Calculated properties

BiRhSe in P213, temperature: 600, bands: hse06, carriers: holes, doping: 19
functional: strained cells' stresses (r²SCAN)
longitudinal elastic constant c$_l$ (input to AMSET): 195 GPa